First-principles data

Q: What does transition-state theory on r2SCAN+rVV10 (no better than guessing on published processes) give for the initial uptake of TiCl4 after the inhibitor bis(dimethylamino)dimethylsilane (100 Pa; a layer with a one-molecule gap in each cell wherever it stays) on clean TiN(100) versus amorphous SiO2 with a surface OH density of 4.1 per nm² (gas-phase precursor at a pressure of 10 Pa) (remark: this method missed its lab check on sticking probabilities; first steps on ideal surfaces, not a film's selectivity; one patch of a glass that a learned potential made; the slab has a lower form; this approach missed its lab check on selectivity; uptake on SiO2 may be too high; uptake on TiN(100) may be too high)?
A: The log10 of the uptake rate on TiN(100) over that on SiO2 at 150 °C is 3.4, the log10 of the uptake rate on TiN(100) over that on SiO2 at 250 °C is 3.5 and the log10 of the uptake rate on TiN(100) over that on SiO2 at 350 °C is 3.5.

Task: estimate the HSE06 result for V_O near the a-Al2O3/a-InGa3Zn2O8 interface (0.3 Å into the amorphous InGa3Zn2O8 from interface 1, total charge +2, reaction: H in the O vacancy + H on a nearby anion → the vacancy + H2) (remark: one path at one site in one model; not checked against measurements).
Answer: forward reaction barrier 2.01 eV, reverse energy barrier 0.62 eV and reaction energy 1.39 eV

Task: estimate the r²SCAN result for an In atom (bonded to 5 O; 3.73 Å from the defect) at interstitial H (charge -1; as H on metal; nearest metals Zn at 1.6 Å, Zn at 1.7 Å, Zn at 2.5 Å, Zn at 2.9 Å and Zn at 3.1 Å) in low-density a-InGaZnO4 (ρ = 5.53 g/cm³) (remark: such values missed their lab check, which had only other elements; a learned potential made the glass; usually not the lowest form at this charge; includes a lasting rearrangement of the glass).
Answer: ¹¹⁵In C_Q 285 MHz and asymmetry parameter η of the electric field gradient tensor 0.80

Task: estimate the HSE06 (relaxed in HSE06) + transition-state theory with r2SCAN prefactors result for oxygen vacancy in amorphous Ga2O3 (180-atom supercell, sample 1) (remark: a learned potential made the glass; not checked against measurements).
Answer: log10 D (cm²/s) at 100 °C, q = +2 -28.1, log10 D (cm²/s) at 200 °C, q = +2 -22.2, log10 D (cm²/s) at 300 °C, q = +2 -18.4 and log10 D (cm²/s) at 400 °C, q = +2 -15.7